Simulation summary

When an O atom (neighbours In at 2.08 Å (which has 6 O), In at 2.08 Å (5 O), In at 2.21 Å (6 O)) in a-InGaZnO (In:Ga:Zn = 3:1:2) (defect-free, quenched sample 3, rearranged to a lower form, 1 eV broadening, energy scale calibrated to ZnO's measured peak) is calculated with LAK with a full core hole on r2SCAN geometries (remark: not checked against measurements; a learned potential made the glass), the O K-edge absorption intensity at the top of peak 1 of 4 (as a cross section) is 0.86 Mb, the O K-edge XANES peak height (absolute cross section, 2nd of 4 peaks) is 0.73 Mb, the maximum cross-section of the 3rd of 4 peaks in the O K-edge absorption spectrum is 0.63 Mb and the O K-edge absorption cross section at the 4th of 4 peaks is 0.40 Mb. When V_N in β-trisilicon tetranitride (in its lowest form at each charge) is calculated with DD-r2SCAN (remark: the supercell may bias an open shell's anisotropy; not checked against measurements), the slope of the defect formation energy versus biaxial strain in the (001) plane (tensile positive) for charge state 0 is 48 meV/%, the lowest slope of formation energy vs. tensile strain among defect orientations, uniaxial stress along [100], charge 0 is -68 meV/% and the strain derivative of the defect formation energy for uniaxial stress along [100] (tensile strain positive), charge state 0, maximum over defect orientations is 126 meV/%. When a Mo atom (bonded to 6 F, and to O of the surface) of intact adsorbed MoF6 on amorphous InGaZnO4 surface with OH at an areal density of 6.9 nm⁻² (coverage 0.86 per nm²) is calculated with HSE06 ΔSCF on r2SCAN+rVV10 geometries (remark: its lab check passed, but had no case like this; one small patch, and a learned potential made the glass; the surface is metastable, as it has a lower form; its calibration, in a metal, may not carry over; at best metastable, as a reacted form is lower; a bond of the surface opens; less sure, as electrons probably drifted into a level that the hole pulls down; functionals disagree widely; less sure for a transition metal in a compound), the Mo 3d5/2 binding energy (referenced to the vacuum level of the adsorbate-free surface, calibrated to one measured line) is 240.05 eV. When gaseous TaMe⁺ (quartet, cation of: methyltantalum) is calculated with B2GP-PLYP-D3(BJ)//ωB97X-D3(BJ) (remark: the doublet is spin-contaminated, so the true gap may differ much), the ΔE_elec (doublet − quartet) is 0.29 eV. We ran r2SCAN+rVV10 on a shorted capacitor of polar (Pca21) HfO2 (001) between N-ended MoN(0001) electrodes (8 cation planes thick, NiAs-type MoN strained to fit the film, abrupt single-domain model, polarization counted from cubic fluorite, polarity named as it started) (remark: not checked against measurements) and found that its mean bulk cation–anion polar displacement along the out-of-plane direction is 0.29 Å. We ran ωB97M-V without VV10//ωB97X-D3(BJ) on gaseous HfCp(OH)2 (name: (cyclopentadienyl)dihydroxohafnium) (remark: not checked against measurements) and found that its isotropic static electronic polarizability is 15.6 Å^3. We ran RPBE on O solute at the (20-21)[1-210] symmetrical tilt grain boundary in hcp Ru (one solute atom per 0.72 nm²) (remark: only its sign in r2SCAN was checked against measurements) and found that its Rice-Wang embrittlement energy per solute atom, signed negative for embrittlers and positive for cohesion enhancers, solute not redistributed after cleavage is -3.06 eV. When hydrogen atoms inserted at random interstitial positions in cobalt monosilicide in P2_13 (6.2 per 100 lattice sites) is calculated with DFT (PBEsol), the density of states at the Fermi level is 0.26 states/(eV atom). We ran DFT (PBEsol) on the band of the antisymmetric Si-O stretch of O bonded to two Si (the higher in wavenumber of 2 such; one mode per cell) at the reacting site after the step O-H* + O-SiH3* → (O)2SiH2* + H2 (earlier: SiH3(NiPr2) binds at O-H and loses NiPr2 as HNiPr2) on a-SiO2 with 4.1 surface OH sites per nm² (1.5 nm² cell) (remark: one small patch, and a learned potential made the glass; the product may have lower forms) and found that its mean length of the bonds involved in the stretch is 1.639 Å. When gaseous Ta(OMe)2 (name: dimethoxotantalum) is calculated with ωB97M-V//ωB97X-D3(BJ) (remark: a ground state's spin is unsure), the energy of the relaxed cation relative to the cation at the neutral geometry is -0.26 eV and the energy change on structural relaxation of the anion after vertical electron attachment is -0.06 eV. We ran transition-state theory on HSE06-D3(BJ)//r2SCAN+rVV10 on the reaction O-H* + MoO2Cl2 → O-MoOCl2(OH)* on a-Ta2O5 slab with 4.7 surface OH per nm² (1.27 nm² cell, gas at 10 Pa) (remark: r2SCAN+rVV10 missed its lab check on sticking probabilities; a lower path may exist; a proton moves first, over the path's highest saddle; includes a surface proton's move; one patch of a glass that a learned potential made; other bonds change too; the product can fall back, so it assumes a further step that takes 1 s; the slab has a lower form) and found that its log10(r_net / s⁻¹) per site at 150 °C, competing reactions neglected is 0.9, its log10(r_net / s⁻¹) per site at 250 °C, competing reactions neglected is 0.8, its log10(r_net / s⁻¹) per site at 350 °C, competing reactions neglected is 0.7 and its log10(r_net / s⁻¹) per site at 450 °C, competing reactions neglected is -0.8. We ran DFT (PBEsol) on the band of the antisymmetric deformation of CH3 bonded to Si (6 modes per cell) at the reacting site after the step O-H* + SiMe3(NMe2) → O-SiMe3* + HNMe2 on hydroxylated α-Al2O3(0001), with 15.3 bridging OH per nm² (1.4 nm² cell) (remark: not checked against measurements; the product may have lower forms) and found that its out-of-plane IR intensity per cell is 8.0 km/mol. When the reaction RhH(PF3)4(g) + AlH3(N(CH3)3)(g) → RhAl(s) + N(CH3)3(g) + 4 PF3(g) + 2 H2(g) is calculated with CCSD(T) with measured sublimation enthalpies and rev-vdW-DF2's formation energy of the solid, the heat of reaction at 298 K (ΔH) is -0.13 eV. We ran B3LYP-D4/C-PCM on the eighth transition state in the aqueous cleavage of the Si-N bond of Si(NH2)2(OH)-N(SiH3)2 (a cluster model of silicon nitride) by water (helped by H3PO4) (3 further explicit waters, etchant at 1 mol/L, associative path; at this point: H transfer) and found that its Si(central)–N(leaving) bond length is 1.849 Å and its magnitude of the unstable-mode frequency is 174 cm-1. When the reaction MoI4* + SiCl3* → MoI3* + SiCl3I* on Si-terminated tetragonal MoSi2(112) is calculated with RPBE//rev-vdW-DF2 (remark: the surface itself rearranges; only an estimate, as no saddle converged), the activation barrier with respect to the separately adsorbed reactants is 1.55 eV. When ABC-type thermal ALD of CoAl (A = Co(iPr2DAD)2, B = Al(CH3)2Cl, C = H2) on CoAl(110) with Al/Co termination (doses: 10 Pa for 2 s then 100 Pa for 10 s then 100 Pa for 10 s, with 5 s purges, iPr-dad: 1,4-diisopropyl-1,4-diazabutadiene) is calculated with a mean-field microkinetic model on optB88-vdW//rev-vdW-DF2 (worse than guessing on published processes) (remark: this model missed its lab check; the model has no sink for the precursor's carbon, so any that stays limits growth; no growth of CoAl, with solid C favoured; that may be false, as this functional puts deposition too far uphill), the net Al growth per cycle at 100 °C is 0.00 atoms/nm² and the net Co growth per cycle at 100 °C is 0.00 atoms/nm².